amorphous phase of InGaZnO₄ (270 K/ps quench), O atom (bonded to 3 In and 1 Zn; 3.53 Å from the defect) at interstitial H (charge +1; as a hydroxyl; nearest metals In at 2.5 Å, Zn at 2.5 Å, Zn at 2.7 Å, Zn at 2.7 Å and In at 2.7 Å) by r2SCAN meta-GGA (remark: such values missed their lab check; a learned potential made the glass) → quadrupole coupling C_Q of ¹⁷O 1.78 MHz, field-gradient asymmetry η 0.69